Calculations on HBr-treated Al$_{2}$O$_{3}$(0001) (alpha phase, bare before treatment, 10.2 molecules adsorbed per nm²) (1.37 nm² cell) with r²SCAN+rVV10 (remark: a rebuilt layer, which a real surface needn't reach; from a provisional projection) yield a mean H-O ICOHP (added H bonded to 1 O) of -8.42 eV and a mean H-O bond order ICOBI (added H bonded to 1 O) of 0.68.
With r²SCAN+rVV10, we obtain for initially bare wurtzite ZnO(10-10), after adsorbing 1.5 HBr per nm² (1.34 nm² cell) (remark: from a provisional projection) a mean H-O ICOHP (added H bonded to 1 O) of -9.28 eV and a mean H-O bond order ICOBI (added H bonded to 1 O) of 0.78.
Calculations on HCl-covered hydroxylated anatase TiO$_{2}$(001) (terminal OH density 4.7 nm⁻², HCl coverage 3.1 nm⁻²) (1.28 nm² cell) with r²SCAN+rVV10 (remark: from a provisional projection) yield a mean H-O ICOHP (added H bonded to 1 O) of -8.98 eV and a mean H-O bond order ICOBI (added H bonded to 1 O) of 0.73.
Calculations on the initially bare bixbyite In$_{2}$O$_{3}$(111) surface at an adsorbed HCl coverage of 10.1 nm⁻² (1.78 nm² cell) with r²SCAN+rVV10 (remark: a rebuilt layer, which a real surface needn't reach; from a provisional projection) yield a mean H-O ICOHP (added H bonded to 1 O) of -8.86 eV and a mean H-O bond order ICOBI (added H bonded to 1 O) of 0.72.
With r²SCAN+rVV10, we obtain for a rearranged form of amorphous SiO2 with OH, after adsorbing 4.1 HF per nm² (1.45 nm² cell) (remark: a rebuilt layer, which a real surface needn't reach; from a provisional projection; one patch of a glass that a learned potential made) a mean H-O ICOHP (added H bonded to 1 O) of -9.08 eV and a mean H-O bond order ICOBI (added H bonded to 1 O) of 0.72.
With r²SCAN+rVV10, we obtain for HCl-covered MgO(100) (11.4 HCl/nm², initially bare) (1.41 nm² cell) (remark: a rebuilt layer, which a real surface needn't reach; from a provisional projection) a mean H-O ICOHP (added H bonded to 1 O) of -9.52 eV and a mean H-O bond order ICOBI (added H bonded to 1 O) of 0.77.